{"formula": "orthorhombic Ni2BaP4", "xc": "r2SCAN", "plasma frequency [eV]": 3.5, "v_F,rms [×10⁶ m/s]": 0.55, "ħω_ln [meV]": 25, "Allen–Dynes root-mean-square phonon frequency ω_2 [meV]": 33, "product λ⟨ω²⟩ of electron-phonon coupling strength and mean-square phonon energy [meV²]": 310, "median phonon energy weighted by α²F(ω)/ω [meV]": 32}
{"formula": "orthorhombic Mn2AsO5H", "sg": "Pnnm, No. 58", "xc": "r2SCAN+U", "rms vibrational amplitude of manganese along a single axis at T = 298 K [Å]": 0.095, "rms vibrational amplitude of hydrogen along a single axis at T = 298 K [Å]": 0.174, "rms vibrational amplitude of arsenic along a single axis at T = 298 K [Å]": 0.078, "rms vibrational amplitude of oxygen along a single axis at T = 298 K [Å]": 0.109}
{"formula": "Mg3HgO4", "sg": "Pmn21", "xc": "r2SCAN", "Mg phonon band center [cm⁻¹]": 350, "Hg phonon band center [cm⁻¹]": 74, "O phonon band center [cm⁻¹]": 424}
{"formula": "hexagonal GeO2", "case": "holes", "xc": "HSE06 + spin-orbit coupling", "remark": "The holes are so heavy that they may hop rather than move in bands, which the calculation assumes", "thermopower S with 1e+18 carriers/cm³ at 900 K [μV/K]": 914, "thermopower S with 1e+19 carriers/cm³ at 900 K [μV/K]": 716, "thermopower S with 1e+20 carriers/cm³ at 900 K [μV/K]": 517, "thermopower S with 1e+21 carriers/cm³ at 900 K [μV/K]": 319}
{"formula": "orthorhombic SnMgBa2S5", "sg": "Cmc21, No. 36", "xc": "r2SCAN+rVV10", "mean on-site force constant Φ_ii of Ba [N/m]": 81, "mean on-site force constant Φ_ii of Mg [N/m]": 77, "mean on-site force constant Φ_ii of Sn [N/m]": 220, "mean on-site force constant Φ_ii of S [N/m]": 100}
{"formula": "rhombohedral ZrMnO3", "sg": "R3c, No. 161", "xc": "r2SCAN+U", "rms vibrational amplitude of manganese along a single axis at T = 298 K [Å]": 0.081, "rms vibrational amplitude of zirconium along a single axis at T = 298 K [Å]": 0.062, "rms vibrational amplitude of oxygen along a single axis at T = 298 K [Å]": 0.080}
{"formula": "orthorhombic CuErS2", "sg": "Pnma, No. 62", "case": "evaluated at temperature T = 300 K", "xc": "r2SCAN", "lattice thermal conductivity along the a axis [W/mK]": 2.0, "κ_lat (b axis) [W/mK]": 2.6, "κ_ph ∥ c [W/mK]": 1.8}
{"formula": "triclinic C4H20MnN2O10S2", "sg": "P-1, No. 2", "xc": "r2SCAN+U+rVV10", "frequency of the highest phonon mode [cm⁻¹]": 3509, "frequency of the highest longitudinal optical (LO) mode at the Γ point [cm⁻¹]": 3509, "phonon band centre [cm⁻¹]": 1143, "Debye temperature from the mean lattice vibrational frequency [K]": 2193, "widest gap in the phonon density of states [cm⁻¹]": 1156, "ZPE [meV/atom]": 212.6}